{"compound": "α-cristobalite SiO2(101) slab bearing 4.9 single silanols (≡Si-OH) per square nanometer of surface", "system": "band of the rock of CH3 bonded to Si (mixed with the antisymmetric Si-C stretch of CH3 bonded to Si; the 2nd highest in wavenumber of 3 such; 2 modes per cell) at the reacting site before the step O-SiMe3* + MgCp2 → O-Mg(C5H5)* + Si(C5H5)Me3 (earlier: SiMe3(NMe2) binds at O-H and loses NMe2 as HNMe2), cell covering 1.6 square nanometres", "method": "r2SCAN+rVV10", "remark": "such values missed their lab check in r2SCAN+rVV10", "harmonic wavenumber of the lowest mode in the band [cm^-1]": 758, "ν̃_harm of the band's highest-wavenumber component [cm^-1]": 767}